With r2SCAN+U shifted to the HSE06 gap, we obtain for Mn3OF8 (Cc) a refractive index at 589 nm for light polarized at 27° to a of 2.04, a refractive index along the b axis at 589 nm of 2.10 and a n(589 nm) at 29° from c of 2.19.
With r2SCAN+rVV10, we obtain for the lanthanum actinium thorium phosphide LaAc2ThP4 (P2/m) a PDOS(EF) of phosphorus 3p orbitals per eV per atom of P of 0.059.
Calculations on ZrNiZn intermetallic (P-62m) with DFT (r2SCAN) yield a reflectivity for light of wavelength 450 nm of 59 %, a reflectivity for light of wavelength 550 nm of 59 %, a reflectivity for light of wavelength 633 nm of 59 % and a reflectivity for light of wavelength 650 nm of 59 %.
With r2SCAN+rVV10, we obtain for CoK5O2S (P4/mmm) a magnetic moment per atom of 0.00 μB per atom.
With DFT (r2SCAN), we obtain for the sodium silver chloride NaAgCl3 (R-3c) an unscreened intraband plasma energy of 2.85 eV, a minimum unscreened plasma energy over polarizations of 2.78 eV, a ħω of the lowest plasmon of 13.77 eV, a solar absorptance of an opaque sample of 66 %, a light transmittance τv of a 10 nm layer of 79 % and a width of the energy range where the principal components of Re ε differ in sign of 0.00 eV.
With DFT (r2SCAN), we obtain for Nb6MoPt intermetallic (I4/mmm) an electric field gradient Vzz at Mo of -15.8 ×10²¹ V/m², an asymmetry parameter η of the Mo EFG tensor of 0.00, a Mo quadrupolar coupling constant CQ (absolute value) of 8.42 MHz and a highest zero-field quadrupole resonance frequency of the Mo nuclei of 2.52 MHz.
With DFT (r2SCAN), we obtain for Zr2NiZn16 intermetallic (R3m) a mean atoms-in-molecules (AIM) basin volume for Zr of 16.6 Å^3, a mean atoms-in-molecules (AIM) basin volume for Ni of 14.1 Å^3 and a mean atoms-in-molecules (AIM) basin volume for Zn of 14.2 Å^3.
With r2SCAN+U, we obtain for the rubidium copper mercury fluoride Rb3Cu2HgF9 (C2) a ΔEf of -2.32 eV per atom.